Calculated properties

Formula	Symmetry	Method	Calculated band gap E_g [eV]
ordered Ba0.5Sr0.5O	R-3m	an optimally tuned hybrid with spin-orbit coupling	4.70